First-principles data

With r2SCAN meta-GGA, we obtain for a Ga atom (with a share of the trapped electrons; neighbours O at 1.80 and 1.93 Å; nearest metal In at 2.66 Å; 1.65 Å from the defect) at an O vacancy holding one H (charge -1; as H on metal; the missing O was bonded to 1 In and 2 Ga; nearest metals Ga at 1.6 Å, Ga at 1.8 Å, In at 2.3 Å, Zn at 3.2 Å and Zn at 3.2 Å) in a-InGaZnO4 (low density, 4.75 g/cc) (remark: such values missed their lab check; a learned potential made the glass; metals trap two of the electrons, and in HSE06 such forms are almost never as stable as charge +1) a quadrupole coupling C_Q of ⁷¹Ga of 51.7 MHz and a field-gradient asymmetry η of 0.70. Calculations on a Ga atom (bonded to 4 O; 3.56 Å from the defect) at interstitial H (charge -1; as a hydroxyl; nearest metals Zn at 2.3 Å, Zn at 2.4 Å, Ga at 2.5 Å, In at 2.7 Å and In at 3.0 Å) in a-In–Ga–Zn–O with cation ratio In:Ga:Zn = 1:2:1 with r2SCAN meta-GGA (remark: such values missed their lab check; a learned potential made the glass; metals trap two of the electrons, and in HSE06 such forms are almost never as stable as charge +1) yield a quadrupole coupling C_Q of ⁷¹Ga of -9.2 MHz and a field-gradient asymmetry η of 0.36. With LAK on r²SCAN geometries, we obtain for a Ga atom (bonded to 5 O; 3.81 Å from the defect) at an O vacancy (charge +2; the missing O was bonded to 2 Ga and 2 Zn; nearest metals Ga at 2.2 Å, Ga at 2.4 Å, Zn at 2.5 Å, Zn at 2.7 Å and Ga at 3.0 Å) in amorphous ternary oxide containing gallium and zinc in a mole ratio of 5 to 1 (remark: such values missed their lab check; a learned potential made the glass; includes a lasting rearrangement of the glass) a quadrupole coupling C_Q of ⁷¹Ga of -11.1 MHz. Calculations on a Ga atom (bonded to 4 O; to 5 O without the defect; 3.23 Å from the defect) at an O vacancy (charge 0; the missing O was bonded to 4 In; nearest metals In at 1.9 Å, In at 2.1 Å, In at 2.3 Å, In at 3.0 Å and Ga at 3.2 Å) in amorphous ternary oxide containing indium and gallium in a mole ratio of 3 to 1 with HSE06 on r²SCAN geometries (remark: such values missed their lab check; a learned potential made the glass; it may ionize in a larger cell; the sign means little, as η is near 1) yield a quadrupole coupling C_Q of ⁷¹Ga of 14.5 MHz. Calculations on a Ga atom (bonded to 4 O; 2.70 Å from the defect) at an O vacancy holding two H (charge 0; as two H on metals; the missing O was bonded to 2 Ga and 2 Zn; nearest metals Ga at 1.9 Å, Zn at 2.3 Å, Zn at 2.7 Å, Zn at 3.0 Å and Ga at 3.0 Å) in amorphous ternary oxide containing gallium and zinc in a mole ratio of 1 to 1 with LAK on r²SCAN geometries (remark: such values missed their lab check; a learned potential made the glass) yield a quadrupole coupling C_Q of ⁷¹Ga of 11.9 MHz. With HSE06 on r²SCAN geometries, we obtain for a Ga atom (bonded to 4 O; 3.59 Å from the defect) at an O vacancy holding one H (charge -1; as H on metal; the missing O was bonded to 3 In and 1 Zn; nearest metals Zn at 1.9 Å, In at 2.2 Å, In at 2.6 Å, In at 3.1 Å and Zn at 3.7 Å) in amorphous In-Ga-Zn oxide (In:Ga:Zn = 1:1:2) (remark: such values missed their lab check; a learned potential made the glass; metals trap two of the electrons, and in HSE06 such forms are almost never as stable as charge +1; includes a lasting rearrangement of the glass) a quadrupole coupling C_Q of ⁷¹Ga of -13.8 MHz. With r2SCAN meta-GGA, we obtain for a Ga atom (bonded to 5 O; 2.91 Å from the defect) (the higher in coupling of 2 such) at an O vacancy holding two H (charge 0; as two H on metals; the missing O was bonded to 3 Ga; nearest metals Ga at 1.6 Å, Ga at 1.8 Å, Ga at 2.7 Å, Ga at 2.8 Å and Ga at 3.4 Å) in glassy Ga2O3 (remark: such values missed their lab check; a learned potential made the glass) a quadrupole coupling C_Q of ⁷¹Ga of 17.3 MHz and a field-gradient asymmetry η of 0.54. Calculations on a Ga atom (bonded to 4 O; 3.67 Å from the defect) at interstitial H (charge +1; as a hydroxyl; nearest metals Zn at 2.4 Å, Ga at 2.4 Å, In at 2.7 Å, Zn at 3.1 Å and In at 3.1 Å) in a-In–Ga–Zn–O with cation ratio In:Ga:Zn = 1:3:2 with r2SCAN meta-GGA (remark: such values missed their lab check; a learned potential made the glass) yield a quadrupole coupling C_Q of ⁷¹Ga of 9.8 MHz and a field-gradient asymmetry η of 0.20. With r2SCAN meta-GGA, we obtain for a Ga atom (bonded to 4 O; 2.98 Å from the defect) at interstitial H (charge +1; as a hydroxyl; nearest metals Ga at 2.4 Å, In at 2.7 Å, Ga at 3.0 Å, Ga at 3.0 Å and In at 3.1 Å) in amorphous ternary oxide containing indium and gallium in a mole ratio of 1 to 1 (remark: such values missed their lab check; a learned potential made the glass) a quadrupole coupling C_Q of ⁷¹Ga of 22.9 MHz and a field-gradient asymmetry η of 0.73. With r2SCAN meta-GGA, we obtain for a Ga atom (bonded to 4 O; 3.37 Å from the defect) at interstitial H (charge +1; as a hydroxyl; nearest metals Zn at 2.4 Å, In at 2.7 Å, In at 2.7 Å, In at 2.7 Å and Ga at 3.4 Å) in amorphous In-Ga-Zn oxide (In:Ga:Zn = 3:1:2) (remark: such values missed their lab check; a learned potential made the glass) a quadrupole coupling C_Q of ⁷¹Ga of -12.8 MHz and a field-gradient asymmetry η of 0.28. Calculations on a Ga atom (bonded to 4 O at 1.83 to 1.88 Å) in a-In–Ga–Zn–O with cation ratio In:Ga:Zn = 2:1:1 (melt-quench model no. 6, without defects) with r²SCAN with semicore states (remark: such values missed their lab check; a learned potential made the glass) yield a quadrupole coupling C_Q of ⁷¹Ga of 20.5 MHz. With HSE06 on r²SCAN geometries, we obtain for a Ga atom (bonded to 4 O; 2.89 Å from the defect) at interstitial H (charge -1; as a hydroxyl; nearest metals Zn at 2.4 Å, Zn at 2.4 Å, Zn at 2.4 Å, Ga at 2.9 Å and Zn at 2.9 Å) in amorphous ternary oxide containing gallium and zinc in a mole ratio of 1 to 5 (remark: such values missed their lab check; a learned potential made the glass; metals trap two of the electrons, and in HSE06 such forms are almost never as stable as charge +1) a quadrupole coupling C_Q of ⁷¹Ga of 15.0 MHz. Calculations on a Ga atom (bonded to 4 O; 3.99 Å from the defect) at an O vacancy holding one H (charge +1; as H on metal; the missing O was bonded to 3 Ga; nearest metals Ga at 1.8 Å, Ga at 2.2 Å, Ga at 2.3 Å, Ga at 2.8 Å and Ga at 3.4 Å) in amorphous ternary oxide containing indium and gallium in a mole ratio of 1 to 5 with r2SCAN meta-GGA (remark: such values missed their lab check; a learned potential made the glass) yield a quadrupole coupling C_Q of ⁷¹Ga of -12.7 MHz and a field-gradient asymmetry η of 0.62.